Calculated properties

According to DFT-r2SCAN, AlB2P2Sb (space group P3m1, trigonal) has a ρ of 3.824 g cm⁻³, an average distance from each atom to its closest neighbor of 2.130 angstrom, a unit-cell parameter a of 3.604 angstrom, a lattice constant c of 8.971 angstrom and an average of the 4 shortest interatomic distances from the Al site of 2.307 angstrom.
According to vdW-DF3-opt2, AlSc4YN6 (space group Pmmm, orthorhombic) has a calculated direct gap Eg,dir of 0.174 eV.
According to MACE-MPA-0 (machine-learned potential), AlInBaTe4 (space group P4/nbm, tetragonal) has an E_f of -0.87 eV/atom.
According to DFT-HSE06, LiSc2TaO6 (space group R3) (+2.25% biaxial strain in the (0001) plane, other dimensions held) has an average distance from each atom to its closest neighbor of 2.019 angstrom, a shortest center-to-vertex distance in the Ta coordination polyhedron of 1.933 angstrom and a maximum first-shell bond length around tantalum of 2.074 angstrom.
At the DFT-PBEsol level, La3PAs2 (space group Immm, orthorhombic) shows a θD from elastic constants of 294.8 K.
According to PET-OMAD-S (machine-learned potential), TaV3Nb2Ru2 (space group Fmmm) has a modulus of rigidity (Hill average) of 79.29 GPa, an isotropic Young's modulus in the Voigt–Reuss–Hill (VRH) scheme of 211.0 GPa, a highest zone-center phonon frequency of the computed cell of 283.9 1/cm, a formation energy referenced to the P4/mmm phases of Ta2NbRu and V2NbRu of 35.10 meV atom⁻¹, a Voigt-Reuss-Hill Poisson ratio ν_VRH of 0.331 and a speed of sound (longitudinal, polycrystalline) of 5.541 km s⁻¹.
According to r2SCAN+D3(BJ), Mg3Ba3Sb2AsH3 (space group R3, rhombohedral) (remark: doubtful: it includes the strain energy of another functional's geometry) has an E_f of -0.95 eV/atom.
At the TM level, YAcRb2Te2S2 (space group P2/m, monoclinic) shows a V/N of 35.1 Å³ per atom.
At the DFT-HSE06 level, Zn5S2Se2Te (space group I-4m2) (remark: doubtful) shows a directionally averaged hole effective mass (harmonic mean) of 0.372 m₀.
At the DFT-PBEsol level, Pb2HfSnO6 (space group R3) shows an incompressibility of 37 GPa.
According to HSE06+BSE, GaKO2 (space group P-3m1, trigonal) has a RI at 589 nm (incl. excitons) of 1.957.
According to SCAN+rVV10, MgCd3S2Se2 (space group Pm) has a calculated Eg of 1.55 eV.
According to DFT-PBEsol, Ga2InP3 (space group I-4m2, tetragonal) (remark: without LO-TO splitting) has a highest phonon wavenumber at q = 0 (without LO–TO splitting) of 357 1/cm.
According to Stillinger-Weber (force field), Cd5SSe3Te (space group R3m, rhombohedral) (uniaxial strain ∥ [11-20]: -2.4%) has an E(ε) − E(0) of 3.869 meV atom⁻¹ and a stress along the uniaxial loading direction (positive for tension) of -1.843 GPa.
At the DFT-r2SCAN level, Pb3Se2Te (space group Imm2, orthorhombic) (at the lattice parameters of Hg3Se2Te) (remark: without LO-TO splitting) shows a highest phonon wavenumber at q = 0 (without LO–TO splitting) of 165 1/cm.
At the DFT-PBEsol level, Ga3Sr3Ge2SbO14 (space group P321, trigonal) shows an incompressibility of 102 GPa.